Task: estimate the r2SCAN+rVV10 result for Cd2ThSe4 (space group Cccm).
Answer: net magnetic moment μ 0.00 Bohr magnetons per atom

Q: What does r²SCAN give for CoCl2·2H2O (space group C2/m)?
A: The maximum local magnetic moment is 2.49 Bohr magnetons, the saturation magnetization is 0.00 T and the energy advantage of parallel spin alignment over the best alternative arrangement is -95 meV per magnetic atom.

Q: What does r²SCAN give for RbVF6 (space group R-3) (nonmagnetic calculation)?
A: The calculated Eg^dir is 3.80 eV.

Task: estimate the r²SCAN result for BaNiC2 (space group P4/nmm).
Answer: formation energy -0.13 eV atom⁻¹

Task: estimate the r2SCAN+rVV10 result for CaBiO2Br (space group P21/m).
Answer: volume 20.7 Å^3/atom

Task: estimate the r2SCAN+U result for Cr3MoO8 (space group C2/m).
Answer: volume 10.1 Å^3/atom

Q: What does HSE give for CuFe3O6 (space group R3)?
A: The calculated band-gap energy is 1.83 eV.

Task: estimate the r²SCAN result for Li4LaNi2N3 (space group R-3m).
Answer: volume 12.3 Å^3/atom

Q: What does r²SCAN give for CuGaI4 (space group I-4)?
A: The calculated band-gap energy is 2.06 eV.

Q: What does r²SCAN give for TiSnSb (space group Fddd)?
A: The bulk modulus B0 is 87 GPa.

Task: estimate the r²SCAN result for monoclinic nickel tungstate.
Answer: crystallographic density Dx 8.00 g/cm^3

Task: estimate the r2SCAN+rVV10 result for BiCuP2Se6 (space group R-3).
Answer: crystallographic density Dx 5.33 g/cm^3, energy relative to competing phases 5 meV per atom and cohesive energy 3.22 eV atom⁻¹

Q: What does GGA-PBEsol give for CsCl-type LaHg (space group Pm-3m) (remark: the magnetic order is undecided)?
A: The maximum local magnetic moment is 0.13 Bohr magnetons, the saturation magnetization is 0.06 T, the spin polarization ratio at the Fermi energy (absolute value) is 17 % and the energy advantage of parallel spin alignment over the best alternative arrangement is 3 meV per magnetic atom.

Q: What does r²SCAN give for Be7C2N2 (space group Fd-3m)?
A: The net magnetic moment μ is 0.00 Bohr magnetons per atom.

Task: estimate the GGA-PBE result for TiNb (space group Fd-3m) (nonmagnetic calculation).
Answer: shear modulus 23 GPa and Young's modulus 66 GPa
As measured, Ti0.5Nb0.5 (alloy, Im-3m) has a Young's modulus of 85 GPa (polycrystal, annealed 800 °C and water quenched).

Q: What does r²SCAN give for Pa3BiN (space group Pm-3m)?
A: The shear modulus is 36 GPa and the Young's modulus is 99 GPa.